Formula, Space group, System, Theory, Remark, "Nearest-neighbour K–B distance, charge state -1 [Å]"
BN, F-43m, interstitial K, hybrid DFT (HSE06), this charge state isn't settled, 1.79